Computed values

crystal & space group & case & theory & remark & work function [eV] \\
\hline
V$_3$W$_2$Mo$_3$ & Immm & (100) slab, 7.7 Å slab & HISS & - & 3.9 \\
SnGe2Te3 & P3m1 & sheet, 2 layers & r²SCAN+rVV10 & doubtful & 3.8 \\
BiO2 & C2/c & (110) surface, 5.9 Å film & PBEsol & - & 5.6 \\
Zr$_3$C$_2$N & - & slab cut parallel to the (10-10) plane, around 8 Å thick, {211} surface in the parent cubic setting & HSE06 & - & 4.1 \\
MgSc2Ir & P4/mmm & (110) surface, 13.2 Å film & r²SCAN & - & 3.6 \\
ScMnGe & I4/mmm & (001) surface, 6.7 Å film & HSE06 & doubtful: the cells may be in different spin or electronic states, so their differences needn't come from the stated change & 2.7 \\
LaPdSn2 & Cmcm & (001) surface, 9.3 Å film & optB88-vdW & - & 4.1 \\
MnFe2PdNi2 & - & (110) film, about 7 Å thick, with Re for the outermost Mn & PBEsol & - & 4.8 \\
ScZrN$_2$ & R-3m & (11-20) slab, 8.0 Å slab & WC & - & 2.0 \\
WCoNi$_2$ & I4/mmm & (100) slab, 5.2 Å slab & HSE06 & doubtful: the cells may be in different spin or electronic states, so their differences needn't come from the stated change & 4.7 \\
Ti3Zr2C2N3 & C2/m & (100) surface, 17.9 Å film & r²SCAN & - & 3.9 \\
MnRu$_5$Al$_4$ & P4/mmm & (110) slab, 8.4 Å slab & r²SCAN & - & 4.8 \\
SnSbTe$_3$ & P2$_1$/m & nanosheet, 2 monolayers & r²SCAN+rVV10 & - & 5.0 \\
AgIn$_4$ & I4/m & (100) slab, 10.3 Å slab & HISS & - & 4.2 \\
Ti2InN & - & (11-20) film, about 9 Å thick (on the ordered crystal's own axes) & r²SCAN & - & 3.7 \\
SrCuZn$_2$Ga & Imm2 & (100) slab, 8.5 Å slab & r²SCAN & - & 3.5 \\
AgCuHgSiS4 & I-4 & (100) surface, 13.8 Å film & PBEsol & - & 5.5 \\
AcFI2 & - & Te substituting for I in a sheet, 1 in 18 & PBEsol & - & 5.9 \\
FePt2Zn & P4/mmm & (110) surface, 5.9 Å film & r²SCAN & - & 4.9 \\
MgPdGa & Pnma & (100) slab, 8.7 Å slab & HSEsol & - & 3.6 \\
V5W4Ru & - & (101) film, about 9 Å thick ({510} on the underlying cubic axes), with Ta for the outermost V & PBEsol & - & 3.9 \\
Ni$_3$Cu$_2$Ga & Cmmm & (100) slab, 7.3 Å slab & HSE06 & - & 4.7 \\
Hf$_3$Zr$_2$N$_4$ & C2/m & (110) slab, 12.1 Å slab & r²SCAN & - & 3.5 \\
PtPdTe$_3$Se & P3m1 & nanosheet, 2 monolayers & MS-B86bl & doubtful & 5.1 \\